DFT results

EtOH adsorbed on bare monoclinic WO3(001), coverage 0.92 per nm², intact | RPBE-D3//r²SCAN+rVV10 | ΔE_ads (negative means binding): -0.97 eV
atomic Zn adsorbed on Mo(110) precovered with 14.3 Zn per nm², 1.12 nm² cell | rev-vdW-DF2 (remark: this method missed its lab check on clean surfaces) | binding energy to the surface (negative if bound): -0.68 eV | adsorption energy relative to that on the clean surface (positive = destabilized): 0.80 eV
HNEtMe adsorbed on fluorinated monoclinic HfO2(-111), with 18.3 F per nm², intact molecule, surface coverage 0.76 nm^-2 | HSE06-D3//r²SCAN+rVV10 (remark: not checked against measurements; the surface is metastable, as it has a lower form; a bond of the surface opens) | ΔE_ads (negative means binding): -1.50 eV
SiH3(NiPr2) on a free-standing WSe2 monolayer, intact molecule, surface coverage 0.66 nm^-2 | RPBE-D3//r²SCAN+rVV10 (remark: not checked against measurements) | ΔE_ads (negative means binding): -0.63 eV
EtOH adsorbed on hydroxylated wurtzite ZnO(0001), with 5.6 bridging OH per nm², intact molecule, surface coverage 0.92 nm^-2 | rev-vdW-DF2//r²SCAN+rVV10 (remark: not checked against measurements; the slab has an unscreened polarization field; at best metastable, as a reacted form is lower in r2SCAN+rVV10; a bond of the surface opens) | ΔE_ads (negative means binding): -1.13 eV
AlI3/Cu(111) | RPBE//rev-vdW-DF2 (remark: the same calculation in rev-vdW-DF2 missed its lab check) | binding energy to the surface (negative if bound): -0.95 eV | formation energy E_f with respect to solid aluminum and gaseous HI and H2: -3.63 eV
ZrCl4 adsorbed on amorphous SiO2 with 4.1 F per nm², coverage 0.69 per nm², intact | ωB97M-V//r²SCAN+rVV10 (remark: not checked against measurements; one small patch, and a learned potential made the glass; the surface is metastable, as it has a lower form) | ΔE_ads (negative means binding): -0.68 eV
ZnEt2 adsorbed on bare β-Si3N4(0001), intact molecule, surface coverage 0.67 nm^-2 | ωB97M-V//r²SCAN+rVV10 (remark: not checked against measurements; the surface is metastable, as it has a lower form; at best metastable, as a reacted form is lower in r2SCAN+rVV10) | ΔE_ads (negative means binding): -0.67 eV